DFT results

Task: estimate the DFT (r2SCAN) result for BaAg₂SnTeS₂Se [P1].
Answer: formation energy -0.83 eV atom⁻¹

Q: What does hybrid DFT (HSE06) give for Nb₁₃Au₃ [Pmmm]?
A: The D(E) averaged from about 0.4 eV below to about 0.4 eV above E_F is 0.846 states/eV per atom.

Q: What does DFT (PBEsol) give for Au₄InSi [P-1] (remark: without LO-TO splitting)?
A: The maximum zone-center phonon frequency (no LO-TO splitting) is 332 1/cm.

Task: estimate the DFT (r2SCAN) result for Cs2InBiI6 [Fm-3m].
Answer: formation energy -1.20 eV atom⁻¹